Computed values

OsZr2 (I4/mcm) by anisotropic Eliashberg theory in PBEsol -> T_c obtained by solving the anisotropic Eliashberg equations 1.4 K
BaLa2O5Pt (P4/mbm) by r2SCAN meta-GGA -> mass per unit volume 8.08 g/cm³, formation energy ΔE_cp relative to the most competing phases -41 meV/atom, crystal binding energy relative to isolated atoms 6.21 eV/atom